Simulation summary

HfZrO4 (Pc)
functional: GW (G0W0@PBEsol)
theoretical E_gap: 5.6 eV

PdTaNbS₆, two-dimensional crystal, +4% biaxial strain in its plane
functional: r²SCAN+rVV10
remark: doubtful: so small a gap may close between the k-points
theoretical E_gap: 0.0 eV

orthorhombic AlB₃N₄ (Imm2), at 3 GPa
functional: HSE06@PBE
theoretical E_gap: 3.6 eV

β-trisilicon tetranitride, +2.4% biaxial strain in the (0001) plane
functional: HSE06@PBE
theoretical E_gap: 5.7 eV
measured: unstrained Si3N4 (amorphous): band gap = 5.0 eV (stoichiometric)

monoclinic Ga₂Al₂PSb₃ (Pm), +1.5% biaxial strain in the (001) plane
functional: LDA
theoretical E_gap: 0.0 eV

hexagonal molybdenum diboride (P6₃/mmc), +1.5% uniaxial strain along [1-100]
functional: PBEsol
theoretical E_gap: 0.0 eV
measured: unstrained MoB2 (phase not stated): band gap = 0 eV (a metal, no gap)

monoclinic Sn₆SSe₃Te₂ (Pm), on the lattice of Pb6SSe3Te2
functional: LDA
remark: doubtful: the gap is so narrow that the bands may be crossed or inverted
theoretical E_gap: 0.0 eV

rhombohedral TaW₂N₃ (R32), +3% biaxial strain in the (0001) plane, other dimensions held
functional: PBEsol
theoretical E_gap: 0.0 eV

hexagonal cadmium(II) sulfide (P6₃mc), +0.5% biaxial strain in the (10-10) plane
functional: HSE06@PBE
theoretical E_gap: 2.0 eV
measured: unstrained CdS (phase not stated): band gap = 2.4 eV (bulk crystal)

monoclinic ordered CdS₀.₅Se₀.₅ (Cm)
functional: PBE
theoretical E_gap: 0.7 eV

CsCl-type VMn, +3.6% shear strain between [001] and [110]
functional: WC
theoretical E_gap: 0.0 eV

rhombohedral ordered Sn₀.₂Si₀.₈C (R3m)
functional: PBE
theoretical E_gap: 0.8 eV